Formula & Space group & System & Theory & Specific surface energy [J m-2] \\
\hline
hexagonal AlInSc & P-6m2, hexagonal & (11-20) surface plane, film thickness 13.9 Å & PET-OMat-S (machine-learned potential) & 0.80 \\